{"formula": "NaCuO", "sg": "I4/mmm", "case": "-4.5% biaxial strain in the (100) plane", "xc": "PBE+D2", "calculated minimum direct band gap [eV]": 1.298}
{"formula": "MoWSe4", "case": "2D slab, uniaxial strain of +2.4% parallel to the shortest primitive vector, no Poisson relaxation", "xc": "HSE06@PBE", "calculated minimum direct band gap [eV]": 1.979}